Crystal, Space group, System, Theory, Result
HgMg2S2Se, P3m1, -, PET-OMat-S (machine-learned potential), single-crystal elastic constant C44 14.42 GPa
NbTi3O8, "C2/m, No. 12", (001) plane strained biaxially by -2%, DFT-PBEsol, V/N 10.5 Å³ per atom